the fcc Rh(111) / 7.1 S atoms per nm² / fcc Rh(111) junction, listed from the bottom up, close-packed rows parallel, the two leads twinned by r²SCAN (remark: this method missed its lab check; an idealized interface; the parted faces rebuild; it has moments that may be an artifact) -> work of separation for the easiest cleavage plane 2.45 J/m²
Σ31 (651)[-111] symmetric tilt grain boundary in bcc Mo by RPBE (remark: not checked against measurements) -> work of separation, W_sep 3.93 J/m²
the (33-68)[1-100] symmetric tilt grain boundary in hcp Ru by GGA-PBEsol (remark: not checked against measurements) -> work of separation, W_sep 5.28 J/m²
(33-61) twin boundary in TaN with the WC structure by GGA-PBEsol (remark: not checked against measurements; the cut leaves faces that lie above the crystal's plain ones) -> work of separation, W_sep 4.55 J/m²
Σ31 (651)[-111] symmetric tilt grain boundary in bcc Ta by r²SCAN (remark: not checked against measurements; may depend on the cell's size) -> work of separation, W_sep 4.39 J/m²
the Σ5 (210)[001] symmetric tilt grain boundary in CsCl-type RuAl by RPBE (remark: not checked against measurements) -> work of separation, W_sep 3.23 J/m²
Σ19 (331)[1-10] symmetric tilt grain boundary in L12 Al3Sc by GGA-PBEsol (remark: not checked against measurements) -> work of separation, W_sep 2.13 J/m²
Σ7 (321)[-111] symmetric tilt grain boundary in rock-salt HfN by r²SCAN (remark: not checked against measurements) -> work of separation, W_sep 2.82 J/m²
(30-32) twinning boundary in the WC-type phase of WC by RPBE (remark: not checked against measurements) -> work of separation, W_sep 3.74 J/m²
asymmetric Σ11 (441)/(-2-25) [1-10] tilt grain boundary in face-centered cubic gold by RPBE (remark: not checked against measurements; a lower structure may exist; the work of separation may be too high; may not be converged; may depend on the cell's size) -> work of separation, W_sep 0.97 J/m²
contact between (111)-oriented fcc Cu and (0001)-oriented hcp Ru with an interlayer of 2.7 O atoms per nm², layers listed bottom to top, 13:12 commensurate supercell, up to 1.4% strain, close-packed directions misaligned by 16° between successive crystals by RPBE (remark: the same calculation in r2SCAN missed its lab check; an idealized interface; a lower structure may exist) -> work of separation for the easiest cleavage plane 1.69 J/m²
the (221)[1-10] symmetric tilt grain boundary in rutile SnO2 by GGA-PBEsol (remark: not checked against measurements; the cut leaves faces that lie above the crystal's plain ones) -> work of separation, W_sep 1.96 J/m²
Σ3 (110) twist grain boundary in rock-salt TiC by r²SCAN (remark: not checked against measurements) -> work of separation, W_sep 3.73 J/m²
coincidence interface of Rh(111) with O-terminated α-quartz SiO2(0001), coincidence-site match of 13:4 surface cells, θ = 13.9°, SiO2 strain -1.5%, -1.5% by RPBE (remark: the same calculation in r2SCAN missed its lab check; an idealized interface; the bare oxygen-rich face may have a lower form; its electronic or magnetic state is unsure; the clean interface may be only metastable) -> work of separation for cleavage at the interface, each surface retaining its interfacial atoms 2.83 J/m²
Σ87 (11 -7 2)[11-2] symmetric tilt grain boundary in bcc W by r²SCAN (remark: not checked against measurements) -> work of separation, W_sep 4.92 J/m²
Σ3 (110)/(114)[1-10] ATGB in CsCl-type RhAl by RPBE (remark: not checked against measurements) -> work of separation, W_sep 2.49 J/m²